Calculated properties

Within ωB97M-V/SMD//B3LYP-D4, the aqueous cleavage of the W-N bond of WO2(OH)-NHWO2OH (a cluster model of the oxidised surface of a nitride of W) by H2O2 (keeping its O-O bond) (3 further explicit waters, etchant at 1 mol/L, a path on which the metal first binds the new group) (remark: this method missed its lab check; the metal has fewer neighbors than in many solids, so may react far more easily than its film; the metal may hold too few waters; ωB97M-V's barriers on metals are below measured ones; forms with a further bridge, which can be much lower, were left out) is found to have a gas-phase electronic contribution to the activation free energy at 25 °C of -60.3 kJ mol⁻¹, a contribution of implicit solvation to the free energy of activation at 25 °C of 97.6 kJ mol⁻¹, a zero-point vibrational energy (ZPVE) contribution to the Gibbs energy of activation at 25 °C of -7.3 kJ mol⁻¹, a thermal enthalpy component of the free energy barrier at 25 °C of -1.7 kJ mol⁻¹ and a −TΔS contribution to ΔG‡ at 25 °C of 2.9 kJ mol⁻¹.
Within ωB97M-V/SMD//B3LYP-D4, Ge-H bond breaking of GeH2(SiH3)-H, modeling SiGe, through acid hydrolysis with H3O⁺ in aqueous medium (3 extra explicit H2O, [etchant] = 1 M, direct route, no adduct) (remark: this method missed its lab check; ωB97M-V's barriers for Ge and SiGe are far above those from measured etch rates) is found to have a gas-phase electronic contribution to the activation free energy at 25 °C of 69.6 kJ mol⁻¹, a contribution of implicit solvation to the free energy of activation at 25 °C of 25.6 kJ mol⁻¹, a zero-point vibrational energy (ZPVE) contribution to the Gibbs energy of activation at 25 °C of 2.6 kJ mol⁻¹, a thermal enthalpy component of the free energy barrier at 25 °C of -1.4 kJ mol⁻¹ and a −TΔS contribution to ΔG‡ at 25 °C of 51.4 kJ mol⁻¹.
Within ωB97M-V/SMD//B3LYP-D4, the aqueous cleavage of the Si-O bond of Si-OH at a corner of the cube Si8O12, whose other corners bear H (a cluster model of SiO2) by HF (3 further explicit waters, etchant at 1 mol/L, associative path) (remark: this method missed its lab check) is found to have a gas-phase electronic contribution to the activation free energy at 25 °C of 42.5 kJ mol⁻¹, a contribution of implicit solvation to the free energy of activation at 25 °C of -36.3 kJ mol⁻¹, a zero-point vibrational energy (ZPVE) contribution to the Gibbs energy of activation at 25 °C of 3.3 kJ mol⁻¹ and a thermal enthalpy component of the free energy barrier at 25 °C of 0.3 kJ mol⁻¹.
Within ωB97M-V/SMD//B3LYP-D4, the aqueous cleavage of the Si-O bond of Si(CH2Cl)(CH3)2-OSiH3 (a cluster model of a silylated oxide or low-k film) by acid hydrolysis with H3O⁺ (3 extra explicit H2O, [etchant] = 1 M, direct route, no adduct) (remark: this method missed its lab check; probably too high, as the hydronium must stay beside the bond) is found to have a gas-phase electronic contribution to the activation free energy at 25 °C of 41.9 kJ mol⁻¹, a contribution of implicit solvation to the free energy of activation at 25 °C of 8.9 kJ mol⁻¹, a zero-point vibrational energy (ZPVE) contribution to the Gibbs energy of activation at 25 °C of -1.5 kJ mol⁻¹, a thermal enthalpy component of the free energy barrier at 25 °C of 4.3 kJ mol⁻¹ and a −TΔS contribution to ΔG‡ at 25 °C of 43.3 kJ mol⁻¹.
Within ωB97M-V/SMD//B3LYP-D4, scission of the In-O linkage in In(OH)2(H2O)-OSn(OH)3, a cluster model for an oxide containing In, Ga, Zn or Sn such as IGZO or ITO, by the OH⁻ anion in water (hydrolysis in 1 M etchant with 3 extra explicit solvent waters) (remark: this method missed its lab check; the metal has fewer neighbors than in many solids, so may react far more easily than its film; the metal may hold too few waters; ωB97M-V's barriers on metals are below measured ones; forms with a further bridge, which can be much lower, were left out) is found to have a gas-phase electronic contribution to the activation free energy at 25 °C of 5.5 kJ mol⁻¹, a contribution of implicit solvation to the free energy of activation at 25 °C of 31.9 kJ mol⁻¹, a zero-point vibrational energy (ZPVE) contribution to the Gibbs energy of activation at 25 °C of -0.5 kJ mol⁻¹, a thermal enthalpy component of the free energy barrier at 25 °C of -4.2 kJ mol⁻¹ and a −TΔS contribution to ΔG‡ at 25 °C of 8.2 kJ mol⁻¹.
the aqueous reaction of water with the TiO2 model cluster Ti(OH)3-OTi(OH)3 that breaks the Ti–O bond (no additional explicit waters, 1 M etchant, hydrolysis path) was studied in ωB97M-V/SMD//B3LYP-D4 (remark: this method missed its lab check; the metal has fewer neighbors than in many solids, so may react far more easily than its film; the metal may hold too few waters; ωB97M-V's barriers on metals are below measured ones; forms with a further bridge, which can be much lower, were left out), where its gas-phase electronic contribution to the activation free energy at 25 °C equals -7.0 kJ mol⁻¹, its contribution of implicit solvation to the free energy of activation at 25 °C equals 17.0 kJ mol⁻¹, its zero-point vibrational energy (ZPVE) contribution to the Gibbs energy of activation at 25 °C equals 7.1 kJ mol⁻¹, its thermal enthalpy component of the free energy barrier at 25 °C equals -4.1 kJ mol⁻¹ and its −TΔS contribution to ΔG‡ at 25 °C equals 32.7 kJ mol⁻¹.
the Zr-O bond-breaking reaction in wet etching of Zr silicate by aqueous HCl (cluster model ZrF3-OSi(OH)3) (reactants plus 3 explicit H2O, preformed etchant complex conc. 1 M, incoming group attaches to the metal first) was studied in ωB97M-V/SMD//B3LYP-D4 (remark: this method missed its lab check; the metal has fewer neighbors than in many solids, so may react far more easily than its film; the metal may hold too few waters; ωB97M-V's barriers on metals are below measured ones; forms with a further bridge, which can be much lower, were left out), where its gas-phase electronic contribution to the activation free energy at 25 °C equals 46.4 kJ mol⁻¹, its contribution of implicit solvation to the free energy of activation at 25 °C equals -16.2 kJ mol⁻¹, its zero-point vibrational energy (ZPVE) contribution to the Gibbs energy of activation at 25 °C equals 3.4 kJ mol⁻¹, its thermal enthalpy component of the free energy barrier at 25 °C equals -3.8 kJ mol⁻¹ and its −TΔS contribution to ΔG‡ at 25 °C equals 9.3 kJ mol⁻¹.
Within ωB97M-V/SMD//B3LYP-D4, the aqueous cleavage of the Ta-O bond of TaO(OH)2-OTaO(OH)2 (a cluster model of Ta2O5) by H3PO4 (1 further explicit water, etchant at 1 mol/L, a path on which the metal first binds the new group) (remark: this method missed its lab check; the metal has fewer neighbors than in many solids, so may react far more easily than its film; the metal may hold too few waters; ωB97M-V's barriers on metals are below measured ones; forms with a further bridge, which can be much lower, were left out) is found to have a gas-phase electronic contribution to the activation free energy at 25 °C of 98.7 kJ mol⁻¹, a contribution of implicit solvation to the free energy of activation at 25 °C of -34.1 kJ mol⁻¹, a zero-point vibrational energy (ZPVE) contribution to the Gibbs energy of activation at 25 °C of -1.3 kJ mol⁻¹, a thermal enthalpy component of the free energy barrier at 25 °C of -2.3 kJ mol⁻¹ and a −TΔS contribution to ΔG‡ at 25 °C of 3.4 kJ mol⁻¹.